Measurements on CuI (F-43m) find a = 6.04 Å (zincblende (B3), 298 K). zinc-blende CuI was studied in PBE, where its lattice constant a equals 6.109 Å.

A free-standing 2D crystal of CdI2-type HfS2 (4 layers) was studied in HSE06, where its electron affinity equals 4.98 eV.

Within PBEsol, the (110) face of B2 MgY (Pm-3m, cubic) (8.1 Å film) (remark: doubtful: it includes the strain energy of another functional's geometry) is found to have a surface energy of 1.03 J/m².

Within rev-vdW-DF2, a free-standing 2D crystal of rhombohedral GeBi2Te4 (R-3m, rhombohedral) (2 layers) is found to have an electron affinity of 4.40 eV.

tetragonal SnSi5 (I-4m2, tetragonal) was studied in PBE, where its computed band gap equals 0.27 eV.

A sheet of Sn3GeS8 (P2/m) (2 layers) was studied in PBE+D3(BJ), where its hole mass (harmonic mean over directions) equals 0.410 m_e.

monoclinic In2AlPAs2 (Cm, monoclinic) was studied in PBE, where its lattice constant a equals 13.92 Å, its lattice constant b equals 4.210 Å and its lattice constant c equals 5.957 Å.

Cd substituting for In in InCl (Cmcm) (12.5% Cd) was studied in rVV10 (remark: doubtful: the moment doesn't fit the electron count, so bands are partly filled on this k-mesh), where its net spin moment of the cell equals 0.833 μB and its largest spin moment on one atom equals 0.177 μB.

The (11-20) surface of α-GeTe (R3m) (4.2 Å film) was studied in RPBE, where its surface energy equals 0.13 J/m².

Within r2SCAN, the (100) face of tetragonal TiVO4 (P-421m, tetragonal) (9.1 Å film) is found to have an electron affinity of 5.53 eV.

trigonal HfZrSe2Te2 (P-3m1, trigonal) was studied in r²SCAN+D3(BJ) (remark: doubtful), where its density of states within about 0.4 eV of the Fermi level equals 0.215 states/eV per atom.

A neutral selenium-on-tellurium antisite defect (site 1 of 3) in trigonal ordered MoSe0.5Te1.5 (P-3m1, trigonal) (36-atom cell) was studied in rev-vdW-DF2, where its mean outward shift of the defect site's first shell of neighbours equals -0.060 Å and its largest shift of a host atom equals 0.060 Å.

A lead atom occupying a silver lattice site in delafossite LuAgO2 (1 in 7) was studied in PBEsol, where its substitution energy equals 0.40 eV.

As measured, BN (F-43m) has a band gap of 6.27 eV (β, indirect). BN (F-43m) was studied in HSE06, where its computed widest gap near the Fermi level equals 5.779 eV and its computed gap between filled and empty levels equals 5.779 eV.

Within r2SCAN, a chlorine atom occupying an oxygen lattice site in tetragonal scheelite BiVO4 (12.5% Cl) (remark: doubtful) is found to have a mean distance from the doped site to its nearest neighbour of 2.391 Å and a change in volume per atom of 16.72 %.

Within r²SCAN+rVV10, a free-standing 2D crystal of orthorhombic WSSe (Imm2, orthorhombic) (1 layer) is found to have an ionization potential of 5.55 eV.

Within PBEsol, SnPbSi3Ge5 (P1) is found to have a volume of 24.2 Å³ per atom.

Within PBEsol, tetragonal Bi2O2S (I4/mmm, tetragonal) is found to have a computed smallest direct gap of 1.575 eV.

A neutral vacancy on the gallium sublattice in trigonal SrGa2H2 (P-3m1, trigonal) (40-atom cell, from the pure elements) was studied in LDA (remark: doubtful: it includes the strain energy of another functional's geometry), where its defect formation energy equals 2.23 eV.

AlGaN2 (Cm) was studied in WC, where its volume equals 11.0 Å³ per atom.

In experiments on FeF3 (R-3c), the ordered moment is 4.45 μB (rhombohedral, for Fe, neutron diffraction). Within r2SCAN, rhombohedral FeF3 (remark: not the ground state) is found to have a largest spin moment on one atom of 4.328 μB.

Within PBEsol, a neutral vacancy on the thallium sublattice in rhombohedral TlBiSe2 (R-3m, rhombohedral) (28-atom cell, from the pure elements) (remark: doubtful) is found to have a defect formation energy of 1.00 eV.

Within HSE06@PBE, the (110) face of tetragonal ordered Ge0.5Si0.5C (I-42d, tetragonal) (6.4 Å film, hydrogen-capped) is found to have an ionization potential of 5.49 eV.

Within PBE, the (110) surface of RuNiAl2 (P4/mmm) (6.4 Å film) is found to have a work function of 4.75 eV.

rhombohedral IrCo6 (R-3, rhombohedral) was studied in PBEsol, where its volume equals 10.9 Å³ per atom.

A neutral vacancy on the arsenic sublattice (site 1 of 2) in trigonal Ga3PAs2 (P3m1, trigonal) (24-atom cell, from the pure elements) was studied in WC (remark: doubtful: it includes the strain energy of another functional's geometry), where its defect formation energy equals 3.09 eV.

Within PET-OMAD-S (machine-learned potential), tetragonal La2Bi (I4/mmm, tetragonal) is found to have an energy of formation of -0.72 eV per atom.

A gallium atom occupying a silicon lattice site in orthorhombic HfPdSi (Pnma, orthorhombic) (1 in 8) was studied in PBEsol, where its substitution energy equals 0.92 eV.

A cadmium atom occupying a bismuth lattice site in a sheet of SnBiSbSe4 (1 in 4) was studied in PBE, where its computed widest gap near the Fermi level equals 0.583 eV and its computed gap between filled and empty levels equals 0.000 eV.

A neutral vacancy on the zinc sublattice in rhombohedral ordered Cd0.5Zn0.5Te (R3m, rhombohedral) (28-atom cell, from the pure elements) was studied in PBE, where its defect formation energy equals 2.36 eV.

A free-standing 2D crystal of GeBiSbTe4 was studied in PBEsol (remark: doubtful), where its ionization potential equals 5.10 eV.

Within PET-OMat-S (machine-learned potential), cubic ordered InSb0.25As0.75 (P-43m, cubic) is found to have a bulk modulus of 45 GPa.